[RPBE] tetragonal MgPd5Se (P4/mmm), (0 0 1) slab: adsorption energy of O by RPBE = 1.696 eV, adsorption energy of OOH by RPBE = 4.24 eV, adsorption energy of O less that of OOH by RPBE = -2.54 eV
[RPBE] orthorhombic TaNiAs (Pnma) (remark: −1.78 eV on another face): adsorption energy of O by RPBE = -1.019 eV
[RPBE] tetragonal PbCu3S4 (I-42m), (1 0 2) slab, slab: large: adsorption energy of O by RPBE = 1.67 eV
[RPBE] Pd3PtS4 (P42/m): adsorption energy of O by RPBE = 1.38 eV, adsorption energy of O less that of OH by RPBE = 0.91 eV
[RPBE] orthorhombic CrFe4 (Fmmm), (0 0 1) slab: adsorption energy of O by RPBE = -0.58 eV, adsorption energy of C by RPBE = 1.49 eV, adsorption energy of C less that of O by RPBE = 2.074 eV
[RPBE] orthorhombic Mg2Rh3Al (Cmmm), (0 1 0) slab: adsorption energy of O by RPBE = -0.05 eV, adsorption energy of CO by RPBE = -1.85 eV, adsorption energy of O less that of CO by RPBE = 1.797 eV
[RPBE] orthorhombic VFe14Ge (Cmmm), (0 0 1) slab: adsorption energy of O by RPBE = -0.86 eV, adsorption energy of C by RPBE = 1.10 eV, adsorption energy of C less that of O by RPBE = 1.97 eV
[RPBE] tetragonal CuGeAs2 (I-42d), (0 0 1) slab: adsorption energy of O by RPBE = 0.56 eV
[RPBE] CrNb3S6 (P6322), (0001) surface: adsorption energy of O by RPBE = -0.44 eV, adsorption energy of CO by RPBE = -1.26 eV, adsorption energy of O less that of CO by RPBE = 0.83 eV
[RPBE] FeB-type ZrGe, (2 1 0) slab, slab: large: adsorption energy of O by RPBE = -0.76 eV
[RPBE] L12 TiCo3, (1 1 1) slab: adsorption energy of O by RPBE = -0.99 eV
[RPBE] La4Ni3O10 (Cmce), (010) surface: adsorption energy of O by RPBE = 1.647 eV, adsorption energy of OOH by RPBE = 3.02 eV, adsorption energy of O less that of OOH by RPBE = -1.37 eV
[RPBE] cubic Pd3Se4 (Fd-3m), (1 1 1) slab: adsorption energy of O by RPBE = 1.95 eV, adsorption energy of CO by RPBE = -0.96 eV, adsorption energy of O less that of CO by RPBE = 2.903 eV
[RPBE] tetragonal FeAl (P4/mmm), (1 0 1) slab: adsorption energy of O by RPBE = -0.729 eV
[RPBE] orthorhombic Cs2Zn3GeSb4 (Ibam), (0 0 1) slab, slab: large (remark: relaxed again to a volume 10% larger than its try's): adsorption energy of O by RPBE = 0.592 eV
[RPBE] orthorhombic ScZr4N5 (Immm): adsorption energy of O by RPBE = -0.902 eV
[RPBE] HfMoGe (Pnma), (210) surface: adsorption energy of O by RPBE = -1.79 eV, adsorption energy of C by RPBE = 1.65 eV, adsorption energy of C less that of O by RPBE = 3.44 eV
[RPBE] FeCo4Ga (P3m1), (01-12) surface, slab: large: adsorption energy of O by RPBE = -0.169 eV
[RPBE] BaCrN2 (Cmce), (010) surface: adsorption energy of O by RPBE = -0.411 eV
[RPBE] hexagonal Sc3Rh2Hg3 (P-62m), (11-21) slab: adsorption energy of O by RPBE = -1.61 eV
[RPBE] rhombohedral CsPt2Te3 (R-3m), (0001) slab (remark: relaxed again to a c axis 11% longer than its try's): adsorption energy of O by RPBE = 1.748 eV, adsorption energy of OOH by RPBE = 4.34 eV, adsorption energy of O less that of OOH by RPBE = -2.60 eV
[RPBE] monoclinic Ga2Ti7O6 (C2/m), (2 0 -1) slab: adsorption energy of O by RPBE = -1.95 eV
[RPBE] CdPd3O4 (Pm-3n), (211) surface: adsorption energy of O by RPBE = 1.86 eV, adsorption energy of OH by RPBE = 0.02 eV, adsorption energy of O less that of OH by RPBE = 1.84 eV
[RPBE] orthorhombic BaInBi (Pnma), (1 0 1) slab (remark: relaxed again to a b axis 9% longer than its try's): adsorption energy of O by RPBE = -0.84 eV, adsorption energy of CO by RPBE = -0.34 eV, adsorption energy of O less that of CO by RPBE = -0.50 eV